Computed values

1. Cu(111) (clean surface), ordered monolayer of the carboxylic acid C7H5F9O2 (R-COOH → RCOO* + ½ H2, R = 1H,1H,2H,2H-perfluorohexyl), 3.64 molecules per nm², 2 per cell: BEEF-vdW on rev-vdW-DF2 geometries (remark: this kind of calculation missed its lab check; such changes were mostly too negative) coating-induced work function change 1.25 eV